DFT results

KBS2 (R-3c); r2SCAN meta-GGA; electron mass (in the ab plane): 2.8 m_e; electron mass (along c): 4.1 m_e
AuSc2Si2 (C2/m); r2SCAN meta-GGA; interband ε2 (0.5 eV): 55; interband ε2 (0.75 eV): 40; interband ε2 (1 eV): 22; interband ε2 (1.25 eV): 18; interband ε2 (1.5 eV): 16; interband ε2 (2 eV): 17
dhcp Al; r2SCAN meta-GGA; bulk modulus: 92 GPa; vs experiment: Al (Fm-3m): bulk modulus 70 GPa (typical value)
BiY7P5 (Cmcm); r2SCAN+rVV10; volume: 24.6 Å³/atom